Simulation summary

Ni2Cu (P-3m1) (-0.75% (0001) biaxial strain) was studied in revTPSS (remark: doubtful: the cell isn't fully relaxed), where its magnetic moment per atom equals 0.32 Bohr magnetons per atom.
Within DFT-PBEsol, VSnS2Se2 (P-3m1) is found to have a magnetic moment per atom of 0.17 Bohr magnetons per atom.
Within OFR2, CrFe3S4 (P-43m) (remark: doubtful) is found to have a magnetic moment per atom of 1.00 Bohr magnetons per atom.
Within DFT (r2SCAN), Au5CoCu4Bi2 (Cm) (on the lattice of Ni5CoCu4Bi2) (remark: doubtful: it relaxed to a cell whose proportions differ from the given one's by over 8%) is found to have a magnetic moment per atom of 0.13 Bohr magnetons per atom.
Within hybrid DFT (HSE06), CrPd3As2 (Ibam) is found to have a magnetic moment per atom of 0.43 Bohr magnetons per atom.
TiMn2Mg (P4/mmm) was studied in rSCAN (remark: doubtful), where its magnetic moment per atom equals 0.96 Bohr magnetons per atom.
Within rMS-RPBEl, FeCr2Te4 (C2/m) is found to have a magnetic moment per atom of 1.19 Bohr magnetons per atom.
Within OFR2, MnS6F2 (C2/m) (-3.6% (010) biaxial strain) is found to have a magnetic moment per atom of 0.56 Bohr magnetons per atom.